r2SCAN+rVV10 on r2SCAN geometries run on interstitial silver impurity in amorphous hydrogenated carbon (a-C:H, 36% H), q = 0, mean over supercells (remark: not checked against measurements; the glass is a bond-switching model; charge or spin leaves the guest in some cells; an electronic state is unsure; may be too low, as a lower state was found; a lower path may be missing) finished: migration barrier over 10 Å from the lowest-energy site = 1.33 eV
DD-PBE0 on r2SCAN geometries run on Ge_i in amorphous ZrO2, q = +4, mean over supercells (remark: not checked against measurements; a learned potential made the glass; a lower path may be missing; a saddle is unconfirmed) finished: migration barrier over 10 Å from the lowest-energy site = 4.12 eV
r2SCAN+rVV10 on r2SCAN geometries run on interstitial Rh atom in a-SiO2 with an OH:Si ratio of 1:6, q = +1, mean over supercells (remark: not checked against measurements; the glass is a bond-switching model) finished: migration barrier over 10 Å from the lowest-energy site = 0.89 eV
HSE06 on r2SCAN geometries run on an extra W atom in fluorosilicate glass (SiOF) with 7% F, charge 0, mean over cells (remark: not checked against measurements; the glass is a bond-switching model; a lower path may be missing; an electronic state is unsure) finished: migration barrier over 10 Å from the lowest-energy site = 2.81 eV
DD-PBE0 on r2SCAN geometries run on an extra Rh atom in amorphous In2O3, charge +3, mean over cells (remark: not checked against measurements; a learned potential made the glass; charge or spin leaves the guest in some cells; an electronic state is unsure; a lower path may be missing) finished: migration barrier over 10 Å from the lowest-energy site = 3.89 eV
DD-PBE0 on r2SCAN geometries run on La_i in amorphous SnO2, q = +3, mean over supercells (remark: not checked against measurements; a learned potential made the glass) finished: migration barrier over 10 Å from the lowest-energy site = 4.94 eV
DD-PBE0 on r2SCAN geometries run on extra Ag atom in fluorosilicate glass (SiOF) with 7% F, q = +1, mean over supercells (remark: not checked against measurements; the glass is a bond-switching model) finished: migration barrier over 10 Å from the lowest-energy site = 0.53 eV
r2SCAN+rVV10 on r2SCAN geometries run on an extra Ir atom in amorphous SiO2 of low density, charge 0, mean over cells (remark: not checked against measurements; the glass is a bond-switching model) finished: migration barrier over 10 Å from the lowest-energy site = 2.39 eV
DD-PBE0 on r2SCAN geometries run on extra rhodium atom in CH2-bridged organosilicate glass (SiCOH) with a CH2 bridge fraction of 0.25, q = 0, mean over supercells (remark: not checked against measurements; the glass is a bond-switching model) finished: migration barrier over 10 Å from the lowest-energy site = 1.05 eV
r2SCAN+rVV10 on r2SCAN geometries run on extra Sc atom in fluorosilicate glass (SiOF) with 7% F, q = +1, mean over supercells (remark: not checked against measurements; the glass is a bond-switching model; a lower path may be missing; an electronic state is unsure) finished: migration barrier over 10 Å from the lowest-energy site = 2.69 eV
HSE06 on r2SCAN geometries run on W_i in amorphous SiO2, q = +1, mean over supercells (remark: the same calculation in r2SCAN missed its lab check; a learned potential made the glass; an electronic state is unsure) finished: migration barrier over 10 Å from the lowest-energy site = 2.02 eV
r2SCAN+rVV10 on r2SCAN geometries run on Ag_i in a-SiOCN:H (11% H), q = 0, mean over supercells (remark: not checked against measurements; the glass is a bond-switching model) finished: migration barrier over 10 Å from the lowest-energy site = 1.02 eV
PBEsol on r2SCAN geometries run on interstitial Rh atom in amorphous SiOC with 9% C and no H, q = 0, mean over supercells (remark: not checked against measurements; the glass is a bond-switching model) finished: migration barrier over 10 Å from the lowest-energy site = 2.60 eV
r2SCAN+rVV10 on r2SCAN geometries run on an extra Ir atom in hydrogenated amorphous silicon carbide (SiC:H) with 42% H, charge 0, mean over cells (remark: not checked against measurements; the glass is a bond-switching model; a lower path may be missing; charge or spin leaves the guest in some cells) finished: migration barrier over 10 Å from the lowest-energy site = 3.98 eV
HSE06 on r2SCAN geometries run on Cs_i in amorphous Si2N2O, q = +1, mean over supercells (remark: not checked against measurements; a learned potential made the glass; the guest binds to a flaw of the glass in some cells; the glass settles at the lowest site, which raises the barrier; a lower path may be missing) finished: migration barrier over 10 Å from the lowest-energy site = 7.29 eV
r2SCAN+rVV10 on r2SCAN geometries run on an extra Ta atom in amorphous Al2O3, charge 0, mean over cells (remark: not checked against measurements; a learned potential made the glass; a lower path may be missing) finished: migration barrier over 10 Å from the lowest-energy site = 4.78 eV
DD-PBE0 on r2SCAN geometries run on Ir_i in amorphous Ta2O5, q = +3, mean over supercells (remark: not checked against measurements; a learned potential made the glass; may be too low, as a lower state was found) finished: migration barrier over 10 Å from the lowest-energy site = 2.84 eV
r2SCAN run on an extra Ir atom in amorphous SiO2 with one OH group to six Si, charge 0, mean over cells (remark: not checked against measurements; the glass is a bond-switching model; a lower path may be missing) finished: migration barrier over 10 Å from the lowest-energy site = 2.58 eV
PBEsol on r2SCAN geometries run on Ni_i in amorphous ZrSiO4, q = 0, mean over supercells (remark: not checked against measurements; a learned potential made the glass) finished: migration barrier over 10 Å from the lowest-energy site = 1.79 eV
PBEsol on r2SCAN geometries run on Mg_i in amorphous Ga2O3, q = +2, mean over supercells (remark: not checked against measurements; a learned potential made the glass; a lower path may be missing) finished: migration barrier over 10 Å from the lowest-energy site = 2.69 eV
DD-PBE0 on r2SCAN geometries run on interstitial rhodium impurity in amorphous hydrogenated carbon (a-C:H, 36% H), q = 0, mean over supercells (remark: not checked against measurements; the glass is a bond-switching model) finished: migration barrier over 10 Å from the lowest-energy site = 2.56 eV
PBEsol on r2SCAN geometries run on single Rh impurity atom in a borosilicate glass of composition four B to 15 Si, q = 0, mean over supercells (remark: not checked against measurements; the glass is a bond-switching model) finished: migration barrier over 10 Å from the lowest-energy site = 1.40 eV
r2SCAN+rVV10 on r2SCAN geometries run on Ti_i in amorphous AlN, q = +1, mean over supercells (remark: not checked against measurements; a learned potential made the glass; charge or spin leaves the guest in some cells; a lower path may be missing) finished: migration barrier over 10 Å from the lowest-energy site = 3.63 eV
DD-PBE0 on r2SCAN geometries run on Rh_i in amorphous Ge2As3Se5, q = +1, mean over supercells (remark: not checked against measurements; a learned potential made the glass; the guest binds to a flaw of the glass in some cells; may be too low, as a lower state was found; a lower path may be missing) finished: migration barrier over 10 Å from the lowest-energy site = 1.70 eV